DFT results

Task: estimate the HSE06 on r2SCAN geometries result for a Zn atom (bonded to 4 O; 2.89 Å from the defect) at interstitial H (charge -1; as a hydroxyl; nearest metals Ga at 2.2 Å, Ga at 2.5 Å, Zn at 2.6 Å, Zn at 2.6 Å and Zn at 2.9 Å) in amorphous Ga-Zn-O with Ga:Zn = 1:5 (remark: such values missed their lab check; a learned potential made the glass; it may ionize in a larger cell; metals trap two of the electrons, and in HSE06 such forms are almost never as stable as charge +1).
Answer: ⁶⁷Zn quadrupolar coupling constant C_Q -21.6 MHz

Task: estimate the r2SCAN with semicore states result for a Zn atom (bonded to 4 O at 1.94 to 2.05 Å) in amorphous Ga-Zn-O with Ga:Zn = 1:2 (defect-free, melt-quenched sample 5) (remark: such values missed their lab check; a learned potential made the glass).
Answer: ⁶⁷Zn quadrupolar coupling constant C_Q 29.8 MHz

Q: What does LAK on r2SCAN geometries give for a Zn atom (bonded to 5 O; 3.80 Å from the defect) at an O vacancy (charge +2; the missing O was bonded to 2 In and 2 Zn; nearest metals In at 2.2 Å, Zn at 2.2 Å, In at 2.3 Å, Zn at 2.8 Å and Zn at 3.4 Å) in amorphous In-Zn oxide (In:Zn = 1:2) (remark: such values missed their lab check; a learned potential made the glass)?
A: The ⁶⁷Zn quadrupolar coupling constant C_Q is 26.4 MHz.

Q: What does DFT-r2SCAN give for a Zn atom (bonded to 4 O; 3.93 Å from the defect) at an O vacancy holding one H (charge -1; as H on metal; the missing O was bonded to 2 In and 2 Zn; nearest metals In at 1.6 Å, In at 2.0 Å, Zn at 2.1 Å, Zn at 3.2 Å and Zn at 3.5 Å) in amorphous In-Ga-Zn oxide (In:Ga:Zn = 5:1:3) (remark: such values missed their lab check; a learned potential made the glass; metals trap two of the electrons, and in HSE06 such forms are almost never as stable as charge +1)?
A: The ⁶⁷Zn quadrupolar coupling constant C_Q is 27.5 MHz and the electric field gradient asymmetry parameter is 0.80.